1. ScMnBi2 [Pmma]: r²SCAN volume 26 Å³/atom